When InGe2NbO8 (I-4m2) is calculated with r2SCAN, the mh (∥ ab) is 3.7 m0 and the hole eff. mass (c direction) is 2.5 m0.
When Al3 Ba1 Pt1 (#107) is calculated with r2SCAN, the g(EF) is 0.48 per eV per atom.
When O6 Re1 Sr2 Zn1 (#87) is calculated with r2SCAN, the reflectivity (450 nm) is 21 %, the reflectivity (550 nm) is 17 %, the reflectivity (633 nm) is 16 % and the reflectivity (650 nm) is 15 %.
We ran r2SCAN on Ga1 Sn1 Sr4 (#15) and found that its distance between the nearest strontium and gallium atoms is 3.28 angstrom and its distance between the nearest strontium and tin atoms is 3.45 angstrom.
When In1 Mn2 Pt9 (#123) is calculated with r2SCAN, the number of electrons in occupied 3d states per Mn atom is 5.5, the manganese 3d band centre (filled states only, Fermi level at zero) is -2.87 eV, the number of electrons in occupied 5d states per Pt atom is 9.0, the platinum 5d band centre (filled states only, Fermi level at zero) is -3.37 eV, the number of electrons in occupied 5s states per In atom is 1.2 and the indium 5s band centre (filled states only, Fermi level at zero) is -6.59 eV.
We ran r2SCAN on Hf2 Mn1 Si2 (#12) and found that its calculated fundamental gap including spin–orbit effects is 0.00 eV.
We ran r2SCAN+rVV10 on Cr1 Se4 Ti1 (#10) and found that its relative change in magnetic moment per unit volumetric strain, (dM/M)/(dV/V) is 0.33 and its bulk modulus is 37.4 GPa.
We ran r2SCAN+rVV10 on BeAl2Po4 (I-4) and found that its energy separation between the two highest valence bands is 0.00 eV.